Calculated properties

Rh migration by the vacancy mechanism in MoP (P-6m2) (on P's site, paired with a vacancy of P) was studied in DFT (r2SCAN), where its Bader charge of Rh (at the transition state) equals -0.66 e, its magnetic moment of Rh (at the transition state) equals 0 μB, its relaxation volume (at the transition state) equals 2.0 Å³, its shortest Rh-Mo distance (at the transition state) equals 2.51 Å and its shortest Rh-P distance (at the transition state) equals 3.14 Å.

an added Rh atom in a-TeO2 (net charge +1, mean of the cells) was studied in DFT (r2SCAN) (remark: a learned potential made the glass), where its Bader charge of Rh (at the transition state of migration) equals 0.54 e, its net spin moment (at the transition state of migration) equals 0.0 μB, its distance from Rh to its nearest atom (at the transition state of migration) equals 2.02 Å and its strain energy of the glass (at the transition state of migration) equals 2.37 eV.

The point defect Rh_N in Ta2N (tantalum heminitride) (No. 162) (energetically preferred site among the inequivalent ones) was studied in DFT (r2SCAN), where its Bader charge of Rh equals -1.59 e, its magnetic moment of Rh equals 0 μB, its relaxation volume equals 16.0 Å³ and its shortest Rh-Ta distance equals 2.30 Å.

Within DFT (r2SCAN), an extra Rh atom in amorphous Hf2Si2O5N2 (charge +1, mean over cells' lowest sites) (remark: a learned potential made the glass) is found to have a Bader charge of Rh of 0.45 e and a net spin moment of 0.0 μB.

Interstitial Rh in Mo3Si (Pm-3n) was studied in DFT (r2SCAN), where its Bader charge of Rh equals -1.24 e, its magnetic moment of Rh equals 0 μB, its relaxation volume equals 23.5 Å³, its shortest Rh-Mo distance equals 2.30 Å and its shortest Rh-Si distance equals 2.33 Å.

an interstitial Rh atom in borosilicate glass with a B:Si ratio of 4:15 (net charge +1, mean of the cells) was studied in DFT (r2SCAN) (remark: the glass is a bond-switching model), where its Bader charge of Rh (at the transition state of migration) equals 0.79 e, its net spin moment (at the transition state of migration) equals 2 μB, its distance from Rh to its nearest atom (at the transition state of migration) equals 2.29 Å and its strain energy of the glass (at the transition state of migration) equals 0.45 eV.